| formula | system | functional | remark | change in n-type Schottky barrier height, ΔSBH_n (positive with rising EWF) [eV] |
|---|---|---|---|---|
| Ti replacing Zr in the TiN(001) / a-ZrO₂ / TiN(001) stack with 5.2 O atoms per nm² in excess | d = 2.3 Å from the electrode's outermost plane, interface 1, 1 N + 6 O coordination, 8.6×10¹³ cm^-2 | HSE06 hybrid DFT | one site in one model; includes a wider rearrangement of the stack; only its sign was checked against measurements | 0.04 |